compound, space group, system, theory, result
Ru4NiPdAl4, Amm2, -, r²SCAN+rVV10, density of states within about 0.4 eV of the Fermi level 0.966 states/eV per atom
SrAgAl2Si, Imm2, -, SG4, density of states within about 0.4 eV of the Fermi level 0.227 states/eV per atom
Ti2PS2, C2/m, -, BEEF-vdW, density of states within about 0.4 eV of the Fermi level 0.466 states/eV per atom
FeCoNiPt, Pmmm, -, PBEsol+SOC, "density of states within about 0.4 eV of the Fermi level 0.881 states/eV per atom; largest spin moment on one atom 2.832 μB; largest orbital moment on one atom, in size 0.081 μB"
Sc6LiCd2Ga3, Immm, -, DFT-HSE06, density of states within about 0.4 eV of the Fermi level 0.512 states/eV per atom; energy of mixing from Sc2CdGa and Sc2LiGa in the Fm-3m structure -10.89 meV/atom
CaLa2Zn, P4/mmm, -, rVV10+U, density of states within about 0.4 eV of the Fermi level 1.319 states/eV per atom
YSc3Al4Si4, Cm, -, rev-vdW-DF2, density of states within about 0.4 eV of the Fermi level 0.337 states/eV per atom
Y3HfAl8, P3m1, on the lattice of Sc3HfAl8, DFT-r2SCAN, density of states within about 0.4 eV of the Fermi level 0.446 states/eV per atom
BaRhSi3, Fmm2, -, DFT-r2SCAN, density of states within about 0.4 eV of the Fermi level 0.402 states/eV per atom; highest zone-centre vibration of the computed cell 324.9 cm⁻¹
Cd3HgTl4Cl4, I-42m, -, HSE12, density of states within about 0.4 eV of the Fermi level 0.089 states/eV per atom; energy of mixing from HgTlCl and CdTlCl in the P4/nmm structure -2.751 meV/atom
NbMoV2C2, P4mm, -, AM05, density of states within about 0.4 eV of the Fermi level 0.613 states/eV per atom
ZrSe, P4/nmm, -, HISS, density of states within about 0.4 eV of the Fermi level 0.458 states/eV per atom
MnP-type ZrTe, Pnma, -, optB88-vdW, density of states within about 0.4 eV of the Fermi level 0.518 states/eV per atom
Ba3MgO, Pm-3m, -, vdW-DF, density of states within about 0.4 eV of the Fermi level 0.868 states/eV per atom
TaAs2, P-1, -, rev-vdW-DF2, density of states within about 0.4 eV of the Fermi level 0.124 states/eV per atom
V2CAsP, P2/m, -, N12-SX, density of states within about 0.4 eV of the Fermi level 0.325 states/eV per atom
Hf3Ni6Zn2Ga, Immm, -, DFT-PBEsol, density of states within about 0.4 eV of the Fermi level 0.666 states/eV per atom; shear modulus (Hill average) 49.37 GPa; Young's modulus (Hill average) 135.3 GPa; Poisson's ratio (Hill average) 0.370; longitudinal speed of sound in a polycrystal 4.622 km/s; transverse speed of sound in a polycrystal 2.099 km/s
SiSe2, P41212, -, DFT-r2SCAN, density of states within about 0.4 eV of the Fermi level 0.121 states/eV per atom; highest zone-centre vibration of the computed cell 434.8 cm⁻¹
BaWO3, Pm-3m, -, DFT-PBEsol, density of states within about 0.4 eV of the Fermi level 0.334 states/eV per atom
WIrRh2, Cmcm, -, DFT (LDA), density of states within about 0.4 eV of the Fermi level 0.684 states/eV per atom
La3PSeS, C2, -, r²SCAN+D4, density of states within about 0.4 eV of the Fermi level 0.453 states/eV per atom; energy of mixing from La3PSe2 and La3PS2 in the Immm structure 4.974 meV/atom
BaSrMg2Ge2, P4mm, -, optB86b-vdW, density of states within about 0.4 eV of the Fermi level 0.157 states/eV per atom
MgZrBi, P4/nmm, -, DFT (LDA), density of states within about 0.4 eV of the Fermi level 0.431 states/eV per atom
L12 TiIr3, Pm-3m, -, DFT-PBEsol, density of states within about 0.4 eV of the Fermi level 0.718 states/eV per atom; shear modulus (Hill average) 184.4 GPa; Young's modulus (Hill average) 466.0 GPa; elastic constant C11 480.9 GPa; elastic constant C12 252.3 GPa; elastic constant C44 254.1 GPa
beta-MoNi4, -, -, WC, density of states within about 0.4 eV of the Fermi level 1.079 states/eV per atom
VPd2Zn, Cmmm, -, DFT-PBEsol, density of states within about 0.4 eV of the Fermi level 0.664 states/eV per atom
Ta2Ti3Ir, R-3m, -, DFT-PBEsol, density of states within about 0.4 eV of the Fermi level 0.825 states/eV per atom
Li2HfZn3, P4/mmm, -, DFT-PBEsol, density of states within about 0.4 eV of the Fermi level 0.494 states/eV per atom
Ag5F4Br, I4/m, -, optB86b-vdW, density of states within about 0.4 eV of the Fermi level 0.294 states/eV per atom
NbMo3, P4/mmm, -, DFT-PBEsol, density of states within about 0.4 eV of the Fermi level 0.543 states/eV per atom; highest zone-centre vibration of the computed cell 276.4 cm⁻¹
ZrTiTa2Si2, P4mm, -, r²SCAN-L, density of states within about 0.4 eV of the Fermi level 0.506 states/eV per atom; energy of mixing from ZrTaSi and TiTaSi in the P4/nmm structure 14.13 meV/atom
Ti6AlInN2, Fm-3m, -, HISS, density of states within about 0.4 eV of the Fermi level 0.726 states/eV per atom; highest zone-centre vibration of the computed cell 623.3 cm⁻¹; energy of mixing from Ti3InN and Ti3AlN in the Pm-3m structure 8.427 meV/atom